TiB2 in P6/mmm, Si interstitial migration
functional: RPBE on r2SCAN geometries
remark: not checked against measurements; may not be converged with the cell's size
solution energy at the highest saddle point, relative to bulk Si: 11.14 eV

MoSi2 in I4/mmm, Ti interstitial migration
functional: RPBE on r2SCAN geometries
remark: not checked against measurements; may not be converged with the cell's size
solution energy at the highest saddle point, relative to bulk Ti: 6.66 eV

Ta in P42/mnm, Ru interstitial migration
functional: optB86b-vdW on r2SCAN geometries
remark: not checked against measurements
solution energy at the highest saddle point, relative to bulk Ru: 3.26 eV